Q: What does r2SCAN give for the (11-20) facet of trigonal Au2Zn3 (space group P-3m1) (8.6 Å film) (remark: doubtful)?
A: The density of states within about 0.2 eV of the Fermi level is 0.292 states/eV per atom.

Task: estimate the LDA result for a neutral Cd-on-P antisite defect (next to 1 Ag, 3 Cd and 3 La) in trigonal LaAgCdP2 (space group P3m1) (30-atom cell, from the pure elements) (remark: doubtful: it includes the strain energy of another functional's geometry).
Answer: formation energy 2.3 eV

Q: What does optB86b-vdW give for a neutral As vacancy in Al4AsSb3 (space group I-42m) (32-atom cell)?
A: The computed gap between filled and empty levels is 0.000 eV.

Q: What does PBEsol give for the (010) facet of monoclinic TaV5C6 (space group C2/m) (4.4 Å film)?
A: The density of states within about 0.2 eV of the Fermi level is 0.676 states/eV per atom.

Q: What does PBEsol give for the (10-10) surface of SrNi3Ge2 (space group P63/mmc) (10.4 Å film)?
A: The density of states within about 0.2 eV of the Fermi level is 0.795 states/eV per atom.

Q: What does PBEsol give for tetragonal Sc5Ir4Ga (space group P4/mmm) (remark: without LO-TO splitting)?
A: The highest zone-center phonon frequency is 314 cm-1.

Q: What does HSE06 give for P substituting for Se (site 2 of 2) in a sheet of Mo2SSe2Te (1 in 12) (remark: doubtful)?
A: The electron affinity is 4.5 eV.

Task: estimate the r²SCAN+rVV10 result for a neutral Sc-site vacancy (site 1 of 3) in tetragonal Sc5CuZn4 (space group P4/mmm) (40-atom cell, from the pure elements).
Answer: formation energy 2.3 eV